Simulation summary

Within HISS, the Si_C-O_i associate in 4H-SiC (#186) (on the quasi-cubic site of C, net spin 0 μB at charge +2 and 1 μB at charge +1, in a metastable form at charge +2) (remark: one charge is never the lowest (negative U); this method missed its lab check) is found to have a (2+/1+) thermodynamic transition level above the valence band edge of 1.76 eV and a (2+/1+) thermodynamic transition level below the conduction band edge of 1.92 eV.

single Hf atom on free-standing ML 1T-HfS2 with a top-bottom S vacancy pair at the shortest possible separation (where it lands) was studied in r2SCAN+rVV10 (remark: this method missed its lab check), where its distance from the sheet's mid-plane equals 2.26 angstrom.

Within HISS, Cu_Al in rhombohedral LaAlO3 (#167) (net spin 2 μB at charge 0 and 1 μB at charge -1) (remark: this method missed its lab check) is found to have a (0/1-) thermodynamic transition level above the valence band edge of 2.17 eV and a (0/1-) thermodynamic transition level below the conduction band edge of 3.99 eV.

Within PBEsol on HSE06 geometries, Ba on Hf's site next to S on O's site in monoclinic HfO2 (P21/c) (charge -1, spin 1/2, on the O site with 3 Hf at a mean 2.08 Å, about C1 symmetry, nucleus: S with 2 O at 2.31 to 2.54 Å, 3 Hf at 2.45 to 2.71 Å and 1 Ba at 2.97 Å, part of the defect and with the most spin) (remark: this charge is never the stable one) is found to have a ³³S NQCC of -26.8 MHz and a net unpaired spin inside the atomic Voronoi polyhedron of 0.514 electrons.

A surface Ti atom (bonded to 5 N, and to F of the adsorbate; 0.1 Å below the adsorbate-free surface's top heavy atom; one of 2 alike) beside intact adsorbed SiF2 on clean TiN(100) (coverage 0.86 per nm²) was studied in RPBE ΔSCF on r2SCAN+rVV10 geometries (remark: its lab check passed, but had no case like this; its calibration, in a metal, may not carry over), where its EB(Ti 2p3/2) (EF = 0, calibrated to one experimental line) equals 454.88 eV.

Within DFT (r2SCAN), the nearest metal to an H on metal at an O vacancy holding one H (charge -1; with two electrons trapped on metals) in amorphous InGaZnO4 of low density (4.75 g/cm³) (remark: such values missed their lab check; a learned potential made the glass; most sites may ionize in a larger cell; some sites include a lasting rearrangement of the glass; most sites are probably less stable than at charge +1) is found to have a ⁷¹Ga nuclear quadrupole coupling constant C_Q (mean absolute value, 17 sites with Ga in that position) of 16.9 MHz, a lower end of the range of unsigned ⁷¹Ga quadrupole couplings C_Q at 17 such gallium sites of 7.6 MHz, a maximum absolute ⁷¹Ga quadrupolar coupling constant C_Q among 17 sites where that atom is Ga of 30.3 MHz and a 1σ width of the distribution of ⁷¹Ga quadrupolar coupling magnitudes C_Q over 17 sites where that atom is gallium of 7.0 MHz.

Within PBE0-D3(BJ)/SMD//B3LYP-D4 with no outer waters, the aqueous conversion of [RuO2(C2O4)(H2O)] (trigonal bipyramidal, triplet, ligand bound by 2 carboxyl O) to [RuO(C2O4)(OH)2(H2O)] (octahedral, singlet, ligand bound by 2 carboxyl O) (balanced by liquid water; ligand, in any protonation state: oxalate) (remark: not checked against measurements) is found to have a standard Gibbs free energy change at 25 °C of 14.5 kJ mol⁻¹.

a Ge dangling bond (backed by two Ge and one O) near the interface of SiO2 on Ge(001) (0.6 Å into the Ge from interface 1, total charge 0, reaction: Ge• + HCl → Ge-Cl + H) was studied in r2SCAN+rVV10 (remark: one path at one site in one model; a route with other bond changes is lower; the released atom ends up bonded, not free; an end point may not be fully relaxed; may include a change elsewhere in the stack; more than one step, with one saddle converged; the path dips below its start; not checked against measurements), where its forward barrier height equals 1.28 eV.